Relaxed structures from a DFT study of interstitial N near the interface of SiO2 on Si3N4

They can include metastable forms and reference structures, such as a clean host or a free molecule. Learned potentials proposed many of the starting structures, and made any amorphous part.

A periodic cell (H22N163O150Si194, net moment 1 μB), relaxed in HSE06:
529
Lattice="11.3 11.3 0 -11.3 11.3 0 0.0291 0.0511 25.4063" pbc="T T T"
O -5.017 10.152 0.124
Si -4.457 8.634 0.229
O 6.287 10.146 0.16
Si -1.652 14.144 0.153
Si 6.869 8.638 0.295
Si -8.088 9.73 0.306
Si 3.2 9.754 0.31
O 10.488 10.616 0.333
N 1.737 17.742 0.315
O -2.294 5.89 0.371
N 1.773 6.493 0.365
N -0.606 7.896 0.437
O -0.96 10.65 0.359
N -0.602 19.19 0.44
O -0.131 14.459 0.615
O -2.494 17.431 0.554
Si -1.7 2.254 0.703
N -7.125 8.363 0.809
N 4.183 8.415 0.846
O 4.966 17.215 0.777
O -0.247 2.947 0.942
O 4.901 6.002 0.948
N 1.654 9.293 0.853
N 1.665 20.564 0.863
Si 1.059 13.35 0.983
Si 1.118 2.021 1.069
N -7.538 11.149 1.08
N 3.765 11.17 1.084
Si 6.096 16.099 1.085
N -3.024 3.105 1.307
Si 5.49 10.929 1.293
Si -5.788 10.956 1.262
N -2.832 14.275 1.325
Si 3.426 15.105 1.33
Si -5.318 16.161 1.292
Si 3.415 3.83 1.378
Si -1.31 6.638 1.415
N -5.065 12.418 1.523
Si -1.318 18.03 1.516
N 6.246 12.356 1.629
O 2.465 13.831 1.647
O 2.513 2.532 1.703
N 5.045 14.815 1.728
N -4.686 7.966 1.811
N 9.231 12.175 1.839
N 6.627 7.977 1.881
Si 10.594 11.142 1.902
N -6.294 14.858 1.85
N -0.12 5.53 2.011
Si 1.494 6.159 1.987
Si -0.893 11.128 1.953
N -0.154 16.858 2.016
Si 1.491 17.436 1.951
Si -3.477 12.773 2.078
Si 7.75 12.912 2.095
N 0.648 0.889 2.227
N 0.406 12.341 2.172
N 2.674 16.262 2.319
N 2.651 4.968 2.363
N -4.222 5.291 2.43
Si -6.268 8.442 2.364
Si 5.025 8.449 2.412
N -2.399 11.619 2.385
N -4.189 16.568 2.515
Si 1.285 9.216 2.557
Si 1.299 20.505 2.564
Si -5.765 13.454 2.715
Si 5.491 13.472 2.733
Si -3.291 3.91 2.813
N -0.296 9.785 2.845
N -6.088 10.082 2.776
N 5.188 10.091 2.815
Si -3.243 15.141 2.791
Si -3.926 6.935 2.946
N -2.175 7.111 2.897
Si -7.542 11.031 2.876
Si 3.734 11.053 2.88
N -0.324 21.08 2.853
Si -3.906 18.231 3.022
N -2.161 18.474 2.998
H -1.036 20.381 3.021
N 1.476 7.567 3.085
H -1.014 9.11 3.072
N 1.461 18.852 3.058
N -4.213 13.834 3.362
N 7.046 13.865 3.424
Si -0.345 4.633 3.461
H 3.584 6.957 3.505
N -8.92 10.19 3.502
N 2.351 10.236 3.479
Si -0.35 15.968 3.48
H 3.595 18.245 3.461
N -6.987 12.568 3.635
N 4.269 12.592 3.629
N -1.833 3.858 3.744
N -6.905 7.517 3.679
N 4.397 7.514 3.72
N 0.842 14.778 3.738
N -1.826 15.207 3.742
Si 0.689 1.701 3.838
N 0.841 3.433 3.762
H -1.646 12.509 3.8
Si 0.596 13.057 3.815
Si 2.351 15.566 3.846
Si 2.34 4.252 3.88
H -1.584 1.897 4.125
N -0.857 1.279 4.449
Si -1.666 6.731 4.53
N -0.909 12.665 4.507
N -0.158 6.014 4.642
N -4.492 7.388 4.572
N 6.811 7.377 4.631
Si -1.652 18.026 4.62
Si 1.325 6.937 4.731
N 2.422 16.999 4.714
N -0.137 17.329 4.669
Si 1.343 18.242 4.717
N 2.395 5.682 4.753
N -9.348 12.447 4.893
N 1.89 12.477 4.864
N 3.4 3.532 5.009
N 3.397 14.841 4.986
N -2.882 5.566 5.112
Si -6.073 7.219 5.149
Si -9.415 10.723 5.09
Si 1.848 10.748 5.073
Si -7.78 13.167 5.097
Si 3.463 13.178 5.091
Si 5.224 7.216 5.193
H -3.906 13.747 5.194
H 7.405 13.772 5.207
N -2.851 16.86 5.192
Si -2.278 15.291 5.449
Si -2.287 4.035 5.463
N 0.304 10.402 5.68
N 0.317 21.718 5.672
N -2.054 7.789 5.844
Si -1.031 11.623 5.789
Si 10.268 11.609 5.784
Si -3.534 6.862 5.916
Si 3.295 16.303 5.949
N -2.054 19.082 5.915
Si 3.292 4.995 5.974
N 4.849 5.673 6.042
N -3.286 14.022 5.962
N 8.055 14.018 5.963
N 4.856 16.973 6.008
Si -3.53 18.145 5.977
N 1.835 7.707 6.224
N -8.24 10.152 6.235
N 3.047 10.158 6.204
N 1.851 19.013 6.206
N -2.388 10.688 6.285
N 8.906 10.684 6.284
H -0.404 16.208 6.335
H -0.478 5.025 6.379
H -5.756 10.674 6.417
H 5.534 10.691 6.393
N -6.249 8.281 6.548
N 5.038 8.294 6.573
N -1.096 15.527 6.622
N -1.148 4.32 6.664
N -7.132 12.84 6.681
N 4.138 12.842 6.663
Si -7.954 8.534 6.793
Si 3.325 8.544 6.799
Si -2.019 9.092 6.895
Si 4.257 11.139 6.941
Si -2.025 20.398 6.933
Si -7.027 11.138 6.964
N -0.578 0.856 7.317
N -0.571 12.151 7.325
N 2.267 5.174 7.385
N -4.314 6.561 7.39
Si 0.341 10.632 7.379
N 2.262 16.476 7.357
Si 5.779 16.577 7.419
N -4.332 17.867 7.44
Si 0.349 21.947 7.378
Si -5.532 16.576 7.457
Si -3.851 13.794 7.552
Si 7.455 13.797 7.551
N 6.048 14.848 7.637
Si 1.817 6.797 7.749
N -3.621 9.166 7.738
Si -3.335 10.901 7.745
Si 7.957 10.909 7.746
N -5.256 14.851 7.674
Si 1.82 18.101 7.731
Si -4.986 8.141 7.843
N 7.665 9.179 7.759
Si 6.297 8.153 7.87
N -4.522 12.173 7.92
N 6.774 12.178 7.904
N -0.556 9.282 7.96
N -0.55 20.602 7.965
N -9.678 11.516 8.143
N 1.623 11.497 8.139
Si -6.638 13.847 8.09
Si 4.662 13.847 8.063
Si -1.047 15.077 8.229
N 0.572 3.163 8.277
Si -1.06 3.801 8.251
N 3.147 7.702 8.331
N 0.587 14.447 8.288
N 3.157 18.996 8.318
Si 0.52 1.499 8.413
Si 0.531 12.785 8.418
N -2.387 2.72 8.511
N -2.386 14.014 8.507
Si 1.946 4.066 8.638
Si 1.951 15.368 8.619
N -7.095 10.846 8.692
N 4.204 10.84 8.672
N 4.89 16.846 8.835
N 4.871 5.547 8.867
N -8.049 14.384 8.884
N 3.261 14.395 8.864
N 0.581 18.261 8.935
N 0.576 6.951 8.952
N -2.437 11.167 9.185
N 8.853 11.178 9.185
Si -5.649 11.671 9.232
Si 5.645 11.668 9.218
Si 0.233 8.606 9.305
Si 0.242 19.912 9.299
Si 4.275 7.026 9.449
Si -8.712 10.974 9.427
Si 2.589 10.965 9.424
Si 4.29 18.319 9.427
N -5.692 8.149 9.454
N 5.591 8.159 9.478
N -1.085 4.858 9.601
Si -1.9 12.759 9.582
Si 9.397 12.766 9.587
N -1.078 16.159 9.563
H -6.056 16.292 9.628
H 5.256 16.281 9.592
N -6.221 13.155 9.71
N 5.08 13.156 9.684
N 1.691 9.547 9.869
N 1.692 20.852 9.863
N -0.222 1.264 9.971
N -0.218 12.554 9.975
H -1.94 4.853 10.136
H -1.949 16.187 10.07
N 1.702 4.829 10.174
Si 0.242 5.74 10.211
N 1.707 16.137 10.152
Si 0.243 17.041 10.186
N -4.845 10.651 10.297
N 6.444 10.66 10.302
Si -7.745 13.596 10.416
Si 3.557 13.599 10.393
Si -3.259 11.18 10.672
Si 8.032 11.19 10.675
N -8.9 12.293 10.668
N 2.407 12.293 10.656
Si -5.435 9.138 10.832
N -0.389 8.685 10.9
Si 5.855 9.148 10.852
N -0.39 19.984 10.891
N 3.856 6.495 11.044
H -2.496 7.048 11.047
N -2.864 12.874 10.985
N 8.436 12.881 10.989
N 3.86 17.793 11.019
H -2.497 18.344 11.026
Si 2.927 16.323 11.335
Si 0.652 0.853 11.365
Si 2.925 5.02 11.355
Si 0.655 12.145 11.367
Si 1.183 9.205 11.467
Si 1.18 20.509 11.46
N -7.629 14.774 11.713
N 3.688 14.783 11.68
N -0.132 6.251 11.849
Si -1.319 7.542 11.773
N -0.13 17.549 11.827
Si -1.322 18.836 11.758
O -4.256 8.738 11.912
O 7.046 8.739 11.915
N -6.829 9.17 11.903
N 4.468 9.171 11.934
N -2.597 10.745 12.22
N 8.705 10.75 12.218
Si -7.53 7.632 12.301
Si 3.766 7.632 12.33
N -10.345 10.671 12.272
N 0.974 10.67 12.28
N 2.039 8.007 12.407
N 2.044 19.311 12.393
Si -2.216 12.452 12.488
Si 9.093 12.457 12.488
N -0.506 1.582 12.594
N -0.516 12.862 12.596
O 2.233 5.41 12.786
O 2.235 16.713 12.767
Si 1.155 6.61 12.94
O -5.686 16.035 12.935
O 5.651 16.041 12.879
Si 1.156 17.913 12.919
Si -3.86 9.927 12.99
Si 7.449 9.924 12.994
N 6.099 11.044 13.043
N -5.205 11.055 13.032
Si 4.581 14.831 13.197
N -1.669 8.175 13.324
Si -6.681 10.234 13.303
Si 4.618 10.235 13.335
Si -6.761 14.829 13.25
N -1.683 19.462 13.309
H -1.117 9.005 13.508
O -8.023 11.121 13.512
O 5.461 13.537 13.534
H -1.121 20.284 13.5
O 3.273 11.122 13.553
O -5.869 13.541 13.591
N -6.622 7.039 13.724
O -3.238 12.912 13.691
O 8.068 12.912 13.686
N 4.67 7.047 13.762
Si -9.583 10.742 13.788
Si 1.711 10.727 13.811
Si -5.258 5.961 13.869
O -3.817 6.758 13.864
Si -5.278 17.255 13.916
O -3.83 18.045 13.9
Si -4.779 12.434 13.957
Si 6.531 12.431 13.951
Si 0.128 1.872 14.129
Si 0.151 13.151 14.114
O 1.318 14.255 14.059
O 1.198 3.071 14.194
O 0.856 6.868 14.525
Si -2.871 7.942 14.514
O 0.838 18.188 14.499
Si -2.869 19.234 14.517
O 3.61 3.727 14.611
N -3.722 9.435 14.641
N 7.592 9.434 14.644
O -10.358 11.861 14.619
O 3.671 15.015 14.568
O 1.554 9.4 14.685
O 0.881 11.806 14.651
O 1.538 20.725 14.674
N -6.444 9.527 14.88
N 4.869 9.536 14.916
O -1.028 2.147 15.2
Si -6.765 7.895 15.216
O -0.936 13.577 15.211
O -5.059 5.149 15.269
Si 4.542 7.906 15.256
Si 2.31 14.532 15.32
O -5.086 16.449 15.323
Si 2.258 3.277 15.414
Si 1.551 19.315 15.44
Si 1.558 8 15.467
O -4.905 11.816 15.469
O 6.401 11.826 15.468
Si -5.012 10.175 15.614
Si 6.315 10.183 15.626
O 3.076 7.608 15.847
O 3.066 18.901 15.798
O -2.179 7.749 15.958
O -2.151 19.051 15.953
O -8.845 13.164 16.24
O 2.457 13.154 16.22
O -5.653 7.372 16.301
O 5.664 7.383 16.335
O 1.543 15.641 16.261
O 1.533 4.338 16.459
Si -4.947 5.943 16.666
Si -4.929 17.256 16.709
Si -1.032 1.958 16.795
O -0.788 5.773 16.825
Si -0.982 13.344 16.803
O -0.736 17.095 16.827
O 0.847 8.224 16.892
O 0.862 19.536 16.877
O -2.493 12.93 17.117
Si -1.992 6.768 17.225
O -5.15 9.932 17.224
O 6.231 9.938 17.238
O 8.796 12.77 17.169
Si -1.954 18.076 17.223
O 0.128 0.955 17.271
O -3.467 6.077 17.315
O 0.129 12.287 17.285
Si 0.323 15.971 17.296
O -3.427 17.377 17.314
Si 0.212 4.639 17.396
Si -9.568 12.189 17.369
Si 1.737 12.189 17.366
O -0.725 3.343 17.529
O -9.293 10.569 17.488
O 1.979 10.563 17.491
O -0.612 14.695 17.578
O 5.491 16.37 17.673
O -5.769 16.42 17.765
Si 1.241 9.236 18.107
Si 1.265 20.541 18.096
O -6.574 14.095 18.412
O 4.747 14.058 18.367
Si 8.017 13.045 18.544
Si -3.286 13.077 18.502
O 7.334 14.513 18.541
Si 5.895 10.723 18.619
Si -5.431 10.756 18.594
O -4.401 11.967 18.626
O -3.984 14.531 18.631
O -1.632 7.48 18.65
O 4.435 11.407 18.727
O 6.879 11.965 18.739
O 2.347 12.848 18.721
O -8.995 12.866 18.727
Si 5.866 15.185 18.685
O 0.957 16.395 18.707
O -1.592 18.781 18.653
O -0.183 9.662 18.757
O -6.871 11.468 18.77
Si -5.452 15.207 18.763
O -0.158 20.964 18.754
O 0.59 5.062 18.895
Si -7.438 12.939 19.147
Si 3.914 12.892 19.117
O 2.125 8.39 19.201
O 2.169 19.699 19.177
Si -1.299 8.797 19.553
O -2.197 12.737 19.642
Si -1.276 20.106 19.556
O 9.081 12.774 19.719
O -2.709 9.544 19.784
O 8.598 9.514 19.805
O -5.229 9.835 19.919
O 6.082 9.79 19.94
O 5.847 15.947 20.103
O 3.855 6.538 20.2
O -5.515 15.925 20.203
O 3.927 17.864 20.19
Si 1.026 16.203 20.296
Si 2.59 18.763 20.45
Si 0.739 4.948 20.495
Si 2.525 7.445 20.475
O 2.119 15.073 20.639
O 1.842 3.789 20.729
O 4.084 13.316 20.669
O -7.37 13.392 20.693
O 1.422 17.68 20.845
O 1.33 6.415 20.907
Si -3.905 9.825 20.852
Si 7.406 9.794 20.88
O -0.393 15.624 20.905
Si 4.954 16.916 21.036
Si 4.846 5.597 21.088
O -0.686 8.666 21.064
O -0.657 20.007 21.067
Si -2.264 12.203 21.16
Si 8.995 12.26 21.249
O -0.645 4.531 21.287
Si 3.132 3.226 21.52
O -3.6 11.324 21.463
O -1.012 11.273 21.529
O 7.704 11.277 21.509
Si 3.362 14.495 21.502
O 10.27 11.335 21.6
O 2.911 8.404 21.733
O 2.901 19.725 21.722
O -5.427 6.556 21.933
O -2.138 13.639 21.943
O 4.19 15.81 21.945
O 3.999 4.525 21.96
O 5.769 6.529 22.012
O -4.006 8.734 22.035
O 8.977 13.676 22.039
O 7.288 8.664 22.05
Si -0.427 9.889 22.129
Si -0.884 14.639 22.08
Si -0.434 21.236 22.138
O 1.15 10.212 22.33
O -10.157 10.242 22.353
Si -1.264 3.543 22.462
O 0.284 13.801 22.748
O -8.641 13.759 22.833
O 2.91 13.754 22.843
Si -4.466 7.418 22.891
Si 6.78 7.38 22.92
O -0.016 2.694 23.012
Si -9.099 9.182 22.96
Si 2.21 9.168 22.964
O -1.462 15.771 23.193
O -3.198 6.498 23.305
O -3.288 17.676 23.361
O -1.127 9.486 23.517
O -1.154 20.765 23.504
Si 1.589 14.161 23.638
Si 1.405 2.945 23.696
O -2.001 4.319 23.679
O 1.499 15.845 23.676
O 1.463 4.621 23.771
O 1.28 8.124 23.789
O 1.263 19.437 23.782
O 3.652 17.826 24.003
O 3.689 6.54 24.064
O -8.079 9.808 24.058
O 3.229 9.811 24.06
N -2.05 15.511 24.329
Si -2.978 5.36 24.449
N -5.221 7.787 24.38
N 6.12 7.745 24.466
Si 2.531 5.511 24.623
Si 2.518 16.78 24.566
H 9.499 13.125 24.736
Si -3.208 16.814 24.72
H -1.718 12.959 24.778
O 1.49 1.891 24.921
O 1.532 13.099 24.859
O -4.393 4.767 25.028
Si -6.618 7.162 25.129
Si -1.384 9.302 25.105
Si -1.349 20.6 25.095
O 3.349 4.25 25.235
Si 4.674 7.187 25.209
O 3.317 15.512 25.186
O -4.538 16.075 25.222
O -2.897 8.842 25.263
O 8.426 8.931 25.346
Si 1.048 8.007 25.382
Si 1.056 19.289 25.375
